{"compound": "Ti4Li2KSi8O24", "space_group": "P-1", "method": "r²SCAN", "modulus of elasticity in shear [GPa]": 28, "E [GPa]": 72}
{"compound": "GaNbZrGe3(13-1)", "space_group": "C2", "method": "r²SCAN", "E_surf [J m⁻²]": 1.5}
{"compound": "Ag2IrTi2", "space_group": "I4/mmm", "method": "r²SCAN", "modulus of elasticity in shear [GPa]": 60, "E [GPa]": 158}
{"compound": "Cr2CoO6", "space_group": "P4_2/mnm", "method": "r²SCAN", "formation energy [eV per atom]": -1.8}